Calculations on PbGa2Se2S2 (#66) with r²SCAN+rVV10 yield an average Bader volume per Pb atom of 25.0 Å3, an average Bader volume per Ga atom of 12.9 Å3, an average Bader volume per Se atom of 31.3 Å3 and an average Bader volume per S atom of 28.5 Å3.